Q: What does HSE06 hybrid DFT give for a C dopant on an O site in sapphire (aluminum oxide) (μ_tot(q = -1) = 1 μB, μ_tot(q = -2) = 0 μB, q = -1 in a metastable atomic configuration) (remark: such barriers missed their lab check, and real ones can be far lower)?
A: The classical capture barrier from the configuration-coordinate curves (electron capture at charge -1) is 1.12 eV, the Marcus capture barrier (electron capture at charge -1) is 1.11 eV and the Marcus capture barrier (hole capture at charge -2) is 1.39 eV.

Task: estimate the harmonic transition-state theory on RPBE//rev-vdW-DF2 result for the reaction CH3* → CH2* + H* on Si-terminated C54-TiSi2(111) precovered with 10.3 CH3 per nm² (1.36 nm² cell) (remark: the surface itself rearranges; the layer rearranges into a lower form than its reference; the layer has a lower arrangement that the search missed; counts from the reactant's rearranged layer; may include a further rebuilding of the surface).
Answer: log10 of the forward rate constant in s⁻¹ (200 °C) 4.1, log10 of the forward rate constant in s⁻¹ (300 °C) 5.7 and log10 of the forward rate constant in s⁻¹ (400 °C) 6.8